PbZnSeTe, two-dimensional structure
functional: v2-sregTM
calculated minimum direct band gap: 1.490 eV

Te2As2S, sheet, two layers, turned 180°, Te over S
functional: r2SCAN+D3(BJ)
calculated minimum direct band gap: 1.053 eV

gallium selenide GaSe, two-dimensional structure, parallel-stacked bilayer with Se directly above non-interfacial Se
functional: HSEsol
calculated minimum direct band gap: 2.214 eV

In2SeS, two-dimensional structure
functional: HSE06@PBE
calculated minimum direct band gap: 2.534 eV

lead zinc selenide PbZnSe2, two-dimensional structure
functional: HSEsol
calculated minimum direct band gap: 1.084 eV

CaMgSbI, two-dimensional structure, two monolayers in the same orientation, iodine above antimony
functional: HSE06+D3
calculated minimum direct band gap: 2.733 eV
binding energy per unit area between the two layers: 0.125 J/m^2

NbS2H, two-dimensional structure, 2L, parallel orientation, S eclipsing S
functional: rev-vdW-DF2
calculated minimum direct band gap: 2.441 eV

scandium selenide Sc2Se3, two-dimensional structure, two monolayers in the same orientation, selenium above scandium
functional: r2SCAN+D3(BJ)
calculated minimum direct band gap: 2.251 eV

lead bismuth sulfide Pb2Bi2S5, two-dimensional structure, parallel-stacked bilayer with S directly above non-interfacial S
functional: sX-LDA
calculated minimum direct band gap: 1.024 eV

Ga2TeSe, sheet, two layers, turned 180°, Se over Ga
functional: HSEsol
calculated minimum direct band gap: 1.696 eV

Sb2S2Te, two-dimensional structure, 2L, parallel orientation, S eclipsing S
functional: rev-vdW-DF2
calculated minimum direct band gap: 1.061 eV

lead tin selenide PbSnSe2, two-dimensional structure
functional: HSE
calculated minimum direct band gap: 1.454 eV

SiS2, sheet, two layers, turned 180°, S over S
functional: HSE12s
calculated minimum direct band gap: 2.894 eV

PbAt2, two-dimensional structure
functional: r2SCAN+rVV10+SOC
calculated minimum direct band gap: 1.247 eV

SnAt2, two-dimensional structure
functional: sX-LDA
calculated minimum direct band gap: 2.514 eV

MgSnSi2O6, sheet, two layers, parallel, Sn over Si
functional: DFT-LDA
calculated minimum direct band gap: 2.852 eV

cadmium bromide CdBr2, two-dimensional structure, double layer, interlayer rotation 180°, Br at the Cd top site
functional: DFT-LDA
calculated minimum direct band gap: 2.966 eV

indium gallium selenide InGaSe2, two-dimensional structure, bilayer, 180° twist, Se above a hollow site
functional: HSE06+D3(BJ)
calculated minimum direct band gap: 1.916 eV

SiP, two-dimensional structure
functional: HSE06+D3
calculated minimum direct band gap: 3.058 eV

WSTe, two-dimensional structure, double layer, interlayer rotation 180°, S at the W top site
functional: HSE06@PBE
calculated minimum direct band gap: 0.985 eV